DFT results

| Crystal | Space group | System | Theory | Calculated bandgap [eV] | expt. |
|---|---|---|---|---|---|
| AgCuAu6Sc4 | I4mm | - | DFT (LDA) | 0.0 | - |
| hafnium orthosilicate | P63mc | - | evGW0@r2SCAN | 7.5 | HfSiO4 (amorphous): band gap = 6.0 eV |
| Al2CoSi | P63/mmc | - | DFT-HSE06 | 0.0 | - |
| ZnPdPtZr | F-43m | - | DFT-HSE06 | 0.0 | - |
| Si3CGe2 | I-4m2 | uniaxially strained by -2.4% along [110] | DFT (LDA) | 0.0 | - |
| KNO3 | R3m | - | DFT-PBEsol | 3.0 | - |
| Al2CdSeTe3 | P1 | - | r2SCAN+D3(BJ)-ATM | 2.2 | - |
| Hf2P2Se | P-3m1 | - | HSEsol | 0.5 | - |
| GaTi6As2 | P-62m | - | DFT-HSE06 | 0.0 | - |
| Pb5CdSe6 | C2/m | - | DFT-HSE06 | 1.2 | - |
| Sn2Mn2Y | I4/mmm | in the YMn2Ge2 lattice | DFT-HSE06 | 0.0 | - |
| NbAlPb2O6 | Fm-3m | - | DFT-PBEsol | 2.5 | - |
| KRbS5 | Cm | at 4.5 GPa | HISS | 2.6 | - |
| VMo2NbSi4 | Pmm2 | - | DFT-HSE06 | 0.0 | - |
| Sr2PtH4 | I4/mmm | - | B3PW91 | 1.9 | - |
| ZrMgSi | P-6m2 | - | HISS | 0.0 | - |
| GeSi5C6 | Pmm2 | - | DD-PBE0 | 2.2 | - |
| Ru2LaB2 | Fddd | - | DFT-r2SCAN | 0.0 | - |
| InGa3PAs3 | R3m | +3% uniaxial strain along [1-100], other dimensions held | DFT-HSE06 | 0.6 | - |
| 1T-VSe2 | P-3m1 | +1.6% biaxial strain in the (0001) plane, other dimensions held | MN15-L | 0.0 | - |
| Bi2AgPO6 | P2/m | - | DFT-HSE06 | 1.2 | - |
| Zn3AgKS2O2 | Cm | - | MN12-SX | 2.0 | - |
| Al2BaH2 | P-3m1 | in the BaGa2H2 lattice | DFT-PBEsol | 0.0 | - |
| In4GaP2Sb3 | R3m | +1.6% biaxial strain in the (0001) plane | DFT (LDA) | 0.0 | - |